Calculated properties

According to PET-OMAD-S (machine-learned potential), a Pt4Ag(001) slab (C2/m, no. 12) (thickness t = 17.9 Å) has a surface energy per unit area of 2.11 J/m².
According to r2SCAN+SOC, a MgHf2Zr(110) slab (P4mm, no. 99) (thickness t = 6.6 Å) (remark: doubtful: it includes the strain energy of another functional's geometry) has a surface energy per unit area of 1.69 J/m².
According to r2SCAN+D3(BJ), a RhCu3Al6(11-20) slab (P3m1, no. 156) (thickness t = 4.1 Å) (remark: doubtful: it includes the strain energy of another functional's geometry) has a surface energy per unit area of 1.70 J/m².
According to r2SCAN+D3(BJ)-ATM, a CsCdTlCl6(11-20) slab (P312, no. 149) (thickness t = 10.2 Å) has a surface energy per unit area of 0.23 J/m².
According to N12, a La2Zn2In(100) slab (P4/mbm, no. 127) (thickness t = 14.4 Å) (remark: doubtful: it includes the strain energy of another functional's geometry) has a surface energy per unit area of 1.04 J/m².
According to r2SCAN+SOC, a Ti4Ru5Si(101) slab (P4/mmm, no. 123) (thickness t = 11.9 Å) (remark: doubtful: it includes the strain energy of another functional's geometry) has a surface energy per unit area of 3.08 J/m².
At the r2SCAN+D4 level, a CdZn4S4Se(100) slab (I-4m2, no. 119) (thickness t = 5.8 Å) shows a surface energy per unit area of 0.64 J/m².
According to PBEsol, the (11-20) surface of AlSiCN (P3m1) (10.8 Å film) has a surface energy per unit area of 2.59 J/m².
At the PBEsol level, a Fr2AgAuCl6(100) slab (I4/mmm, no. 139) (thickness t = 7.2 Å) shows a surface energy per unit area of 0.14 J/m².
According to WC, a Rh4Ni(10-11) slab (R-3m, no. 166) (thickness t = 9.2 Å) (remark: doubtful: it includes the strain energy of another functional's geometry) has a surface energy per unit area of 2.88 J/m².
At the r2SCAN level, a FeCoNi2(11-20) slab (P-3m1, no. 164) (thickness t = 4.9 Å) shows a surface energy per unit area of 2.48 J/m².
According to HSE06, a Ta2SnO6(110) slab (C2/m, no. 12) (thickness t = 3.5 Å) (remark: doubtful: the cell's symmetry or starting geometry may have kept it from a lower structure) has a surface energy per unit area of 0.62 J/m².
At the WC level, a Rh2In3(0001) slab (P-3m1, no. 164) (thickness t = 21.9 Å) (remark: doubtful: it includes the strain energy of another functional's geometry) shows a surface energy per unit area of 1.03 J/m².
At the HSE06 level, a Sr2Bi2O2Te3(010) slab (C2/m, no. 12) (thickness t = 8.5 Å) (remark: doubtful: it includes the strain energy of another functional's geometry) shows a surface energy per unit area of 0.43 J/m².
According to SevenNet-0 (machine-learned potential), a CuIn(100) slab (I4/m, no. 87) (thickness t = 4.7 Å) has a surface energy per unit area of 0.65 J/m².
At the LDA level, the (100) surface of ZrCuSiP (P4/nmm) (3.6 Å film) (remark: doubtful: it includes the strain energy of another functional's geometry) shows a surface energy per unit area of 2.01 J/m².
According to PBEsol, a LaRhIn2(001) slab (Cmcm, no. 63) (thickness t = 4.0 Å) has a surface energy per unit area of 1.30 J/m².
At the MEAM (force field) level, a TiV2(110) slab (I4/mmm, no. 139) (thickness t = 4.3 Å) shows a surface energy per unit area of 2.77 J/m².
At the PBEsol level, an Ag5Al2(110) slab (I4/mmm, no. 139) (thickness t = 6.5 Å) shows a surface energy per unit area of 1.06 J/m².
At the PBEsol level, a CaHf2Ir2(100) slab (I4/mmm, no. 139) (thickness t = 6.6 Å) shows a surface energy per unit area of 1.75 J/m².
According to BLYP, a ZrMoSi(100) slab (Pnma, no. 62) (thickness t = 13.9 Å) (remark: doubtful: it includes the strain energy of another functional's geometry) has a surface energy per unit area of 2.34 J/m².
At the r2SCAN level, the (010) surface of SrCaAuZn (Amm2) (8.6 Å film) shows a surface energy per unit area of 0.68 J/m².
At the PBEsol level, a MoPt3(100) slab (I4/mmm, no. 139) (thickness t = 5.8 Å) shows a surface energy per unit area of 2.75 J/m².
According to HSE06, the (110) surface of Rh2Cu5 (C2/c) (8.3 Å film) (remark: doubtful: it includes the strain energy of another functional's geometry) has a surface energy per unit area of 1.77 J/m².
At the r2SCAN+SOC level, a RbCaBrI2(010) slab (P21/m, no. 11) (thickness t = 9.2 Å) (remark: doubtful: it includes the strain energy of another functional's geometry) shows a surface energy per unit area of 0.20 J/m².
At the PET-OMAD-S (machine-learned potential) level, the (010) surface of Cu2CdGeS3Se (Cm) (3.9 Å film) shows a surface energy per unit area of 0.54 J/m².
At the r2SCAN level, a VIr2(101) slab (I41/amd, no. 141) (thickness t = 11.2 Å) (remark: doubtful: it includes the strain energy of another functional's geometry) shows a surface energy per unit area of 3.31 J/m².
According to r2SCAN, an Y2Rh2Zn(010) slab (Immm, no. 71) (thickness t = 11.6 Å) has a surface energy per unit area of 1.51 J/m².
At the r2SCAN+D3(BJ) level, the (110) surface of TiCu2Al (Fm-3m) (4.2 Å film) shows a surface energy per unit area of 2.31 J/m².
At the MACE-MPA-0 (machine-learned potential) level, a Fe2PtAl3(101) slab (P4/mmm, no. 123) (thickness t = 11.0 Å) shows a surface energy per unit area of 1.97 J/m².
According to r2SCAN, an AgF2(101) slab (I4/mcm, no. 140) (thickness t = 6.1 Å) has a surface energy per unit area of 0.35 J/m².
At the PET-OMat-S (machine-learned potential) level, an α-Hf(0001) slab (thickness t = 7.5 Å) shows a surface energy per unit area of 1.85 J/m².